Calculations on P/Al(111) (single adatom) with r2SCAN+rVV10 yield a minimum adatom–Al distance at the TS of the lowest-barrier hop of 2.31 Å, a saddle-point height over the outermost atom of the clean surface, lowest-energy hopping path of 1.53 Å and an abs(μ_spin) on the adatom (Hirshfeld, easiest-hop saddle) of 0.00 μ_B.